Task: estimate the r2SCAN+rVV10 result for the hexagonal LaZn<sub>5</sub>(11-21)/hexagonal AlN(10-10) interface (remark: this method failed a lab check: work of separation).
Answer: work of separation W<sub>sep</sub> 2.11 J m⁻²

Q: What does r2SCAN+rVV10 give for the trigonal Co<sub>2</sub>AlSi<sub>2</sub>(01-11)/cubic NaBr(100) interface (remark: this method failed a lab check: work of separation)?
A: The work of separation W<sub>sep</sub> is 0.298 J m⁻².

Task: estimate the r2SCAN+rVV10 result for the cubic Laves phase NdMg<sub>2</sub>(111)/hexagonal GaN(10-10) interface (remark: this method failed a lab check: work of separation).
Answer: work of separation W<sub>sep</sub> 2.77 J m⁻²

Task: estimate the r2SCAN+rVV10 result for the cubic SrF<sub>2</sub>(110)/polar orthorhombic ZrO<sub>2</sub>(110) interface.
Answer: work of separation W<sub>sep</sub> 1.30 J m⁻², minimum interfacial distance 2.09 Å and interface dipole potential -1.17 eV

Task: estimate the r2SCAN+rVV10 result for the monoclinic In<sub>6</sub>S<sub>7</sub>(001)/orthorhombic MoO<sub>3</sub>(100) interface.
Answer: work of separation W<sub>sep</sub> 0.286 J m⁻², minimum interfacial distance 2.33 Å and interface dipole potential -1.23 eV

Q: What does r2SCAN+rVV10 give for the hexagonal WS<sub>2</sub>(0001)/rhombohedral SbI<sub>3</sub>(01-12) interface?
A: The work of separation W<sub>sep</sub> is 0.194 J m⁻², the minimum interfacial distance is 3.42 Å and the interface dipole potential is -0.00548 eV.

Q: What does r2SCAN+rVV10 give for the rhombohedral PdCoO<sub>2</sub>(0001)/cubic ScB<sub>12</sub>(110) interface?
A: The work of separation W<sub>sep</sub> is 4.97 J m⁻², the minimum interfacial distance is 2.01 Å and the contact potential difference Φ(film) − Φ(substrate) is 0.510 eV.

Task: estimate the r2SCAN+rVV10 result for Fm-3m LiBr(100) on Pm-3m CsBr(100).
Answer: work of separation W<sub>sep</sub> 0.109 J m⁻², minimum interfacial distance 3.75 Å and interface dipole potential 0.113 eV

Task: estimate the r2SCAN+rVV10 result for the 3C-Ag(111)/orthorhombic WTe<sub>2</sub>(001) interface.
Answer: work of separation W<sub>sep</sub> 0.795 J m⁻², minimum interfacial distance 2.77 Å and contact potential difference Φ(film) − Φ(substrate) -0.0784 eV

Q: What does r2SCAN+rVV10 give for the cubic SrO(100)/rhombohedral CaCO<sub>3</sub>(10-14) interface?
A: The work of separation W<sub>sep</sub> is 0.583 J m⁻², the minimum interfacial distance is 2.34 Å and the interface dipole potential is -1.14 eV.

Q: What does r2SCAN+rVV10 give for the cubic VN(100)/orthorhombic RuB<sub>2</sub>(110) interface?
A: The work of separation W<sub>sep</sub> is 1.88 J m⁻², the minimum interfacial distance is 1.54 Å and the contact potential difference Φ(film) − Φ(substrate) is -1.67 eV.

Task: estimate the r2SCAN+rVV10 result for the rhombohedral Y<sub>6</sub>WO<sub>12</sub>(10-11)/monoclinic HfSe<sub>3</sub>(001) interface.
Answer: work of separation W<sub>sep</sub> 0.405 J m⁻², minimum interfacial distance 2.86 Å and interface dipole potential 0.121 eV

Task: estimate the r2SCAN+rVV10 result for the rhombohedral Al<sub>2</sub>O<sub>3</sub>(01-12)/ferroelectric orthorhombic HfO<sub>2</sub>(110) interface.
Answer: work of separation W<sub>sep</sub> 2.02 J m⁻², minimum interfacial distance 1.81 Å and interface dipole potential 0.765 eV

Task: estimate the r2SCAN+rVV10 result for the hexagonal MoS<sub>2</sub>(0001)/rhombohedral NaN<sub>3</sub>(11-20) interface.
Answer: work of separation W<sub>sep</sub> 0.223 J m⁻², minimum interfacial distance 3.10 Å and interface dipole potential 0.0460 eV

Q: What does r2SCAN+rVV10 give for the cubic NaCl(100)/trigonal CaMg<sub>2</sub>Sb<sub>2</sub>(0001) interface?
A: The work of separation W<sub>sep</sub> is 0.452 J m⁻², the minimum interfacial distance is 2.58 Å and the interface dipole potential is -1.22 eV.

Q: What does r2SCAN+rVV10 give for the cubic BaSe(100)/tetragonal CaO<sub>2</sub>(001) interface?
A: The work of separation W<sub>sep</sub> is 0.587 J m⁻², the minimum interfacial distance is 3.04 Å and the interface dipole potential is -0.0407 eV.